GaAl7N8 (space group Cm), C on Ga's site, an ordered alloy by DD-RSH-CAM (remark: a charge may not be stable; this method missed its lab check on levels) -> E_ZPL (hole capture, initial charge 0) 4.40 eV, relaxation energy E_rel (hole capture, initial charge 0) 1.41 eV, average phonon energy ⟨ħω⟩ for hole trapping at a defect of charge 0 80 meV, lower bound to the Huang-Rhys S factor for hole capture at a centre in charge state 0 17.5, classical barrier ΔE_b for non-radiative hole capture in the 0 charge state 1.59 eV, E_em (radiative h⁺ capture, initial charge 0) 2.99 eV
amorphous Al₂O₃ surface with an OH density of 7.2 nm⁻², reaction O-H* + MoO2Cl2 → O-MoO2Cl* + HCl at a full inhibitor layer of butyl(dimethylamino)dimethylsilane (bound by SiMe2(nBu)(NMe2) + H* → SiC6H15* + C2H7N; 2.7 per nm²), less one molecule per cell,, simulation cell cross-section 1.11 nm² by r2SCAN+rVV10 (remark: not checked against measurements; one patch of a glass that a learned potential made; the reference layer relaxed to a lower form; the slab has a lower form) -> transition-state level, with the zero of energy at the separated reactants -0.20 eV, E_TS − E_IS, with the adsorbed state as initial state (IS) 0.81 eV, adsorbed-product state energy with respect to the isolated reactants -0.60 eV, ΔE, separated reactants → separated products -0.35 eV
the reaction Al(C2H5)2* + CuI* → Al(C2H5)2I* + Cu* on Al-terminated θ-CuAl2(001) by r2SCAN+rVV10//rev-vdW-DF2 (remark: the same calculation in rev-vdW-DF2 missed its lab check) -> E_a relative to separately adsorbed reactants 0.71 eV
hydroxylated α-cristobalite SiO₂(101) (4.9 single silanols/nm²), reaction O-H* + HfCl4 → O-HfCl3* + HCl, 1.63 nm² periodic slab, gas held at 10 Pa by transition-state theory on HSE06-D3(BJ)//r2SCAN+rVV10 (remark: r2SCAN+rVV10 missed its lab check on sticking probabilities; a higher saddle may lie on the way) -> log10(r_net / s⁻¹) per site at 150 °C, competing reactions neglected 4.2, log10(r_net / s⁻¹) per site at 250 °C, competing reactions neglected 4.1, log10(r_net / s⁻¹) per site at 350 °C, competing reactions neglected 4.1, log10(r_net / s⁻¹) per site at 450 °C, competing reactions neglected 4.0
reaction Mo(PhEt)2* + O* → Mo(PhEt)* + cyclo[C(CH2CH3)CHCH(O)CHCHCH]* on Mo(111), PhEt: ethylbenzene by rev-vdW-DF2 (remark: this method missed its lab check; only an estimate, as no saddle converged; the top lies below the separated reactants or products) -> E_a relative to separately adsorbed reactants -0.01 eV
gas-phase dissociative ionization e⁻ + Ir(Me-amd)(C2H4)2 → Ir(Me-amd)(C2H4) + C2H4⁺ + 2 e⁻, Me-amd: N,N'-dimethylacetamidinato by B2GP-PLYP-D3(BJ)//ωB97X-D3(BJ) (remark: not checked against measurements) -> 0 K thermochemical threshold energy 12.57 eV
hydrolysis of the Si–Ge bond in the SiGe cluster model SiHF₂-GeH₃ by H2O in aqueous solution, microsolvated by 3 additional waters, in pure water, associative channel by ωB97M-V/C-PCM//B3LYP-D4 (remark: this method missed its lab check; ωB97M-V's barriers for Ge and SiGe are far above those from measured etch rates) -> Gibbs energy of activation at 25 °C taken as the largest increase from the reactants or any preceding minimum 71.3 kJ/mol, log10 of the per-bond transition state theory rate in s⁻¹ at 25 °C in pure H2O 0.3
amorphous TiO₂ surface with an OH density of 4.1 nm⁻², MoO2Cl2 adsorbed on a full inhibitor layer of 3-hexyne (bound by hexyne + H* → C6H11*; 2.7 per nm²), simulation cell cross-section 1.46 nm² by transition-state theory on r2SCAN+rVV10 (remark: not checked against measurements; one patch of a glass that a learned potential made; with estimated vibrations) -> Arrhenius activation energy E_a,des for desorption of the intact molecule, T = 400 °C 0.74 eV, log10(A_des / s⁻¹) for molecular desorption at 400 °C 17.4, common logarithm of k_des in s⁻¹ for the molecularly adsorbed species leaving intact at 250 °C 10.2, common logarithm of k_des in s⁻¹ for the molecularly adsorbed species leaving intact at 400 °C 11.8, common logarithm of k_des in s⁻¹ for the molecularly adsorbed species leaving intact at 550 °C 12.8
pair of neutral Na and Pt atoms in vacuum, lowest-energy state found, classical scattering from the repulsive branch, as a function of c.m. collision energy by scalar-relativistic LDA (remark: not checked against measurements) -> transport cross section at 100 eV 3.60 Å², transport cross section at 300 eV 2.21 Å², transport cross section at 1000 eV 1.15 Å², transport cross section at 3000 eV 0.574 Å²
GaN(0001) surface with 75% of the surface Ga sites terminated by OH and 25% by H₂O, band of the scissor of OH2 bonded to Ga (the lower in wavenumber of 2 such; 2 modes per cell), supercell cross-section 1.0 nm² by DFT (PBEsol) (remark: not checked against measurements; the slab has an unscreened polarization field; rough, from few k-points) -> total in-plane IR intensity per cell (both components added) 63 km/mol
the aqueous cleavage of the Si-Cl bond of Si(SiH3)3-Cl (a cluster model of silicon after a halogen's etch) by HO2⁻ (keeping its O-O bond), 3 further explicit waters, etchant at 1 mol/L, an alternative to the lowest path found, associative path by ωB97M-V/C-PCM//B3LYP-D4 (remark: this method missed its lab check; rough, as a constrained structure stands in for a saddle) -> Gibbs energy of activation at 25 °C taken as the largest increase from the reactants or any preceding minimum 33.8 kJ/mol
ε-dititanium nitride (space group P4₂/mnm, #136) by r2SCAN + Boltzmann transport (remark: this method missed its lab check) -> a-axis phonon-limited resistivity at 673 K 99.7 μΩ-cm, ρ_ph along the c axis at 673 K 35.0 μΩ-cm, phonon-limited electrical resistivity at 673 K, averaged over directions 61.7 μΩ-cm
anatase TiO2 with 1 Mg for Ti and 2 interstitial H in 8 formula units, lowest arrangement found, stress-free, space group P1, the ideal anatase cell's axes a ≤ b by DFT (PBEsol) (remark: not checked against measurements; includes local shifts around the defects) -> average polar displacement of Ti along a 0.006 Å, average b-axis polar displacement of titanium atoms 0.031 Å, average Ti polar off-centering along c 0.002 Å, ionic polarisation using formal charges 3.3 μC cm⁻²
symmetric Σ33 [11̄0] (225) tilt GB of fcc-Au by r2SCAN meta-GGA (remark: not checked against measurements; a lower structure may exist; the work of separation may be too high; may not be converged; may depend on the cell's size) -> ideal work of separation 1.76 J m⁻²
a-BN with sp² hybridization, reaction B-N + H2 → B-H + H-N of one molecule with one B-N bond, averaged over 3 representative bonds by rev-vdW-DF2 on r2SCAN+rVV10 geometries (remark: the same calculation in r2SCAN+rVV10 missed its lab check on reaction energies; the glass is a bond-switching model; at some sites the attacked bond doesn't fully break) -> energy of the product minus that of the free molecule plus the empty glass 0.49 eV
amorphous MgSiO3, reaction Si-O + H2O → Si-OH + H-O of one molecule with one Si-O bond, mean over 3 typical bonds by r2SCAN+rVV10 (remark: barely checked against measurements; a learned potential made the glass; probably about 0.2 eV too low, to judge by coupled cluster on molecules; the search is unsure in glasses with a metal; at some sites the attacked bond doesn't fully break; includes the molecule's move from another atom, where it may react more easily) -> activation energy relative to the molecule's lowest-energy state next to the bond 1.95 eV
aqueous conversion of [NbO(C2O4)(OH)(H2O)2] (distorted octahedral, singlet, ligand bound by 2 carboxyl O) to [NbO(C2HO4)(OH)2(H2O)2] (octahedral, singlet, ligand bound by 1 carboxyl O, protonated at carboxyl O), balanced by liquid water; ligand, in any protonation state: oxalate by LC-ωPBE-D3(BJ)/SMD//B3LYP-D4 with no outer waters (remark: not checked against measurements) -> ΔG⦵ at 25 °C 20.5 kJ/mol
IGZO (space group P2/m, #10), aluminum-fluorine pair (Al_Ga–Fᵢ), Ga and Zn ordered in rows, charge 0, spin 1/2, about C1 symmetry, nucleus: Ga with 5 O at 1.87 to 2.14 Å, 3.44 Å from the atom with the most spin by PBEsol on HSE06 geometries (remark: the isotropic part lacks core polarization) -> ⁶⁹Ga isotropic hyperfine coupling -31.6 MHz, ⁶⁹Ga anisotropic hyperfine parameter b (A∥ = a + 2b) 1.24 MHz
rutile SnO2 (space group P42/mnm), Au on Sn's site, charge +1, no free-carrier scattering, 1e20 defects/cm³, averaged over directions by PBEsol (partly with r2SCAN force constants) + T-matrix and Boltzmann transport (remark: the same calculation in r2SCAN missed its lab check on dopants that give free carriers) -> LTC at 300 K with the defect modelled solely by its mass difference ΔM 33.6 W/m-K
non-crystalline In–Ga–Zn oxide with [In]:[Ga]:[Zn] = 1:1:4, O atom (bonded to 1 In and 3 Zn at 1.95 to 2.23 Å), defect-free, melt-quenched sample 3 by r2SCAN with semicore states (remark: such values missed their lab check; a learned potential made the glass) -> electric quadrupole coupling constant C_Q of the O-17 nucleus -2.11 MHz
pair of neutral Ne and Rh atoms in vacuum, lowest-energy state found, classical scattering from the repulsive branch, as a function of c.m. collision energy by scalar-relativistic CCSD(T) (remark: not checked against measurements; less sure, as one determinant describes the pair poorly) -> transport cross section at 100 eV 3.15 Å², transport cross section at 300 eV 1.84 Å², transport cross section at 1000 eV 0.925 Å², transport cross section at 3000 eV 0.436 Å²
amorphous WO3 with 4.1 OH per nm² (a model of tungsten's native oxide), reaction C2H3O2* + H* → AcOH at a full inhibitor layer of acetic acid (bound by AcOH + OH* → C2H3O2* + H2O; 3.4 per nm²), 1.46 nm² cell by transition-state theory on HSE06-D3(BJ)//r2SCAN+rVV10 (remark: r2SCAN+rVV10 missed its lab check on layers' densities and losses; a higher saddle may lie on the way; one patch of a glass that a learned potential made) -> Arrhenius activation energy E_a,f of the forward step, T = 250 °C 0.82 eV, log10 of the forward rate constant in s⁻¹ at 250 °C 4.6, log k_b (base 10, backward reaction, s⁻¹) at 250 °C 12.1
bare Ru(0001) substrate, ordered monolayer of the alcohol C8H18O (R-OH → RO* + ½ H2, R = octyl), coverage 4.54 molecules nm⁻², 2 per surface cell by optB88-vdW on rev-vdW-DF2 geometries (remark: not checked against measurements; noisy by about 0.05 eV) -> Φ_bare 5.32 eV
third activated complex formed as the H₂F₃⁻ ion breaks the Si–N bond of Si(NHSiH₃)₂F-NHSiH₃ (a cluster mimicking silicon nitride) in aqueous solution, 3 further explicit waters, etchant at 1 mol/L, associative path; at this point: Si-N breaks by ωB97M-V/SMD//B3LYP-D4 -> Wiberg index of the scissile Si–N bond to the leaving group 0.16, partial charge on the central Si from IAO population analysis 1.91 e, IAO charge on the leaving N -0.99 e